Calculated properties

formula; symmetry; functional; remark; ΔH_f [eV/atom]
GaAg6Sb; Pmm2, orthorhombic; r²SCAN; doubtful: it includes the strain energy of another functional's geometry; 0.04
ordered Ba0.75Sr0.25Si2; Cmmm, orthorhombic; optB86b-vdW; doubtful: it includes the strain energy of another functional's geometry; -0.37
YSc2GaN4; I4/mmm; MACE-MPA-0 (machine-learned potential); -; -1.31
Al2Ga3InP6; Pm, monoclinic; PBEsol; doubtful: it includes the strain energy of another functional's geometry; -0.41